DFT results

Crystal; Space group; System; Method; Remark; Formation energy [eV/atom]; lab value
tetragonal Y₄AlSb₅; I4/m; -; r2SCAN meta-GGA; -; -1.01; -
tetragonal Hf₂IrRhCo₂Ga₂; P4̄m2; -; HSE06 hybrid DFT; doubtful: it includes the strain energy of another functional's geometry; -0.90; -
rhombohedral Cr₃Ru₄Zn; R3̄m; -; PET-OMat-S (machine-learned potential); -; 0.09; -
trigonal Ba₂Cu₆In; P3̄m1; -; PET-OMat-S (machine-learned potential); -; 0.05; -
Ga2Si2Se7; C2/m; -; SCAN; -; -0.25; -
trigonal LaZrPt₂Ge₂; P3̄m1; -; DFT (PBEsol); -; -1.05; -
tetragonal PuSb; P4/mmm; -; optB86b-vdW; -; -0.72; PuSb (Fm-3m): formation enthalpy -150 kJ/mol (298 K)
Au5LaS4; P-1; -; optPBE-vdW; doubtful: it includes the strain energy of another functional's geometry; -0.61; -
CuGaTi2Se6; R3; -; r2SCAN meta-GGA; doubtful: it includes the strain energy of another functional's geometry; -0.83; -
cubic Sr₃CaO₄; Pm3̄m; -; DFT (PBEsol); -; -2.86; -
cubic BaAgAlH₆; F4̄3m; -; DFT (PBEsol); -; -0.19; -
tetragonal HfZrIr₂Co₂In₂; P4̄m2; -; DFT (PBEsol); -; -0.46; -
orthorhombic BaRu₂Ga₅; Immm; -; SevenNet-l3i5 (machine-learned potential); doubtful: it relaxed to a cell whose proportions differ from the given one's by over 8%; -0.38; -
Pd8Ge2Bi; C2/m; -; DFT (PBEsol); -; -0.41; -
hexagonal LaZnGe; P6₃/mmc; -; r2SCAN meta-GGA; -; -0.79; -
Au4Ga3Sb3; P3m1; -; PET-OMAD-S (machine-learned potential); -; -0.12; -
trigonal ZnIn₂GeO₆; P3̄m1; -; r²SCAN+D3(BJ); -; -1.45; -
Na2NiH4; I4/mmm; -; optB86b-vdW; -; -0.20; -
hexagonal NiCo₅Ge₃; P6₃/mcm; -; DFT (PBEsol); -; -0.19; -
rhombohedral Mn₃GaVSe₈; R3m; -; DFT-LDA; doubtful: it includes the strain energy of another functional's geometry; -0.50; -
monoclinic C₂N₄O₄Se₃; C2/c; -; r²SCAN+D4; -; 0.35; -
monoclinic Al₃AsSb₂; Cm; -; HSE06 hybrid DFT; doubtful: it includes the strain energy of another functional's geometry; -0.05; -
orthorhombic PbCdSnSe₃; Imm2; -; PET-OMat-S (machine-learned potential); -; -0.49; -
orthorhombic Ir₃Rh₃Pt₂Al₈; Fmm2; Fmm2 configuration, 43% heteroatomic pairs; LDA+SOC; doubtful: it includes the strain energy of another functional's geometry; -0.98; -